a-InGaZnO4 (low density, 4.75 g/cc), O atom (bonded to 1 In, 1 Ga and 1 Zn; 2.43 Å from the defect) at an O vacancy holding one H (charge -1; as H on metal; the missing O was bonded to 2 In, 1 Ga and 1 Zn; nearest metals Zn at 2.1 Å, Ga at 2.2 Å, In at 2.6 Å, Ga at 3.2 Å and In at 3.2 Å) by r2SCAN (remark: such values missed their lab check; a learned potential made the glass; it may ionize in a larger cell; metals trap two of the electrons, and in HSE06 such forms are almost never as stable as charge +1; includes a lasting rearrangement of the glass) → ¹⁷O QCC (C_Q) 5.05 MHz, electric-field-gradient (EFG) asymmetry η 0.80